formula & symmetry & system & functional & remark & result \\
\hline
GaN & - & silicon-for-nitrogen substitution (Si_N), M_tot = 2 μ_B at q = +1, M_tot = 1 μ_B at q = 0 & DD-r2SCAN & one charge is never the lowest (negative U); the same atoms are lower as another defect; such values missed their lab check & emission width at 0 K (electron capture at charge +1) 0.40 eV; emission width at 0 K (hole capture at charge 0) 0.38 eV \\
monoclinic HfO2 & P21/c & Se on O's site, on the O site with 3 Hf neighbours at a mean 2.08 Å, net spin 0 μB at charge +2 and 1 μB at charge +1 & HSE06 & it has rearranged away from the named sites; one charge is never the lowest (negative U); the host also self-traps holes; such values missed their lab check & emission width at 0 K (hole capture at charge +1) 0.50 eV \\